DFT results

* fragmentation of a free BCl molecule into atomic boron and the Cl⁻ anion upon electron capture: PBE0-D3(BJ)//ωB97X-D3(BJ) (remark: not checked against measurements) thermochemical threshold energy at 0 K 1.73 eV
* a-InGaZnO (In:Ga:Zn = 1:2:1), O atom (bonded to 2 In, 1 Ga and 1 Zn; 3.61 Å from the defect) at interstitial H (charge -1; as a hydroxyl; nearest metals Ga at 2.4 Å, In at 2.5 Å, Ga at 2.8 Å, Ga at 2.9 Å and In at 3.0 Å): LAK on r2SCAN geometries (remark: such values missed their lab check; a learned potential made the glass; it may ionize in a larger cell; metals trap two of the electrons, and in HSE06 such forms are almost never as stable as charge +1; includes a lasting rearrangement of the glass) quadrupole coupling C_Q of ¹⁷O -3.01 MHz
* the reaction PO* → O* + P* on Al/Ni-terminated NiAl(110): r2SCAN+rVV10//rev-vdW-DF2 (remark: the same calculation in rev-vdW-DF2 missed its lab check) activation barrier from the adsorbed reactant 0.19 eV
* antimony-doped tetragonal Hf<sub>0.5</sub>Zr<sub>0.5</sub>O<sub>2</sub> (space group P42/nmc) with Sb on 18.8% of its cation sites and compensating vacancies on 4.69% of its O sites, zero external stress, random alloy modelled by one Hf<sub>13</sub>Zr<sub>13</sub>Sb<sub>6</sub>O<sub>61</sub> SQS: r2SCAN+rVV10 (remark: not checked against measurements; the tetragonal cell is distorted, and is tetragonal only on average; the cell is held, and may deform if free) mean optical permittivity 5.22
* gaseous Ta(SH)3, name: tris(sulfanyl)tantalum: ωB97M-V//ωB97X-D3(BJ) (remark: a ground state's spin is unsure; the neutral has a lower form) electronic energy of the triplet relative to the singlet 0.05 eV
* As1 Ga1, Mn substitutional on Ga, 1 × 10^20 defects per cm^3, each with charge -1 and 5 unpaired electrons, no phonon scattering by free carriers: PBEsol (partly with r2SCAN force constants) + T-matrix and Boltzmann transport (remark: the same calculation in r2SCAN missed its lab check on dopants that give free carriers; leaves out scattering by the defect's spin or reorientation) mean phonon-defect scattering rate from the mass change alone (0.5 THz) 0.00061 ns⁻¹, mean phonon-defect scattering rate from the mass change alone (1 THz) 0.012 ns⁻¹, mean phonon-defect scattering rate from the mass change alone (1.5 THz) 0.11 ns⁻¹, mean phonon-defect scattering rate from the mass change alone (2 THz) 0.89 ns⁻¹, mean phonon-defect scattering rate from the mass change alone (3 THz) 2.7 ns⁻¹, mean phonon-defect scattering rate from the mass change alone (4 THz) 0.40 ns⁻¹
* gaseous LuI, name: lutetium monoiodide: B2GP-PLYP-D3(BJ)//ωB97X-D3(BJ) (remark: not checked against measurements; includes a large, rough spin-orbit shift; more diffuse functions might bind the anion more) adiabatic electron affinity 0.33 eV
* dissociation of adsorbed SiClOH into adsorbed SiOH and Cl on Mo/Si-terminated tetragonal MoSi<sub>2</sub>(110): RPBE//rev-vdW-DF2 (remark: not checked against measurements) reaction energy (each species adsorbed separately) -0.12 eV